Computed values

r²SCAN with HSE06 band edges gives nitrogen at the oxygen position (N_{O}) in KZn2(BO3)Cl2 in R32 a zero-phonon energy for hole capture at a centre of charge -1 of 3.11 eV, a lattice reorganization energy λ (h⁺ capture, initial q = -1) of 1.04 eV, a mean phonon energy ħω for hole capture at q = -1 of 88 meV, a classical barrier for nonradiative hole capture in charge state -1 of 1.04 eV, an emission peak energy for radiative hole capture in charge state -1 of 2.07 eV and a FWHM at 300 K of the luminescence from hole capture by a centre of charge -1 of 0.74 eV.